Calculated properties

Crystal & Symmetry & System & Theory & Remark & Computed band gap [eV] \\
\hline
YbH2 & Pnma & +1% uniaxial strain along [100] & DFT-PBEsol & 4f levels left out & 2.67 \\